First-principles data

In2Sn (P63/mmc) / DFT (r2SCAN) / volume per atom 27 A^3/atom
Mn3N (P-6m2) / PBEsol+SOC / density of states within about 0.2 eV of the Fermi energy 0.671 states/eV per atom
2H-tantalum disulphide, (0001)-plane biaxial strain: +3%, cell clamped out of plane / HSE06+D3(BJ) / calculated E_gap 0.0 eV
AlB2PAs2 (Imm2), external pressure of 5 GPa / DFT (r2SCAN) / lattice parameter along the a axis 3.469 angstrom / lattice parameter b 10.42 angstrom / unit-cell edge length c 5.036 angstrom / D_calc 4.185 g cm⁻³ / nearest-neighbor distance averaged over all atoms 2.051 angstrom / minimum distance from P to its nearest neighbors 1.958 angstrom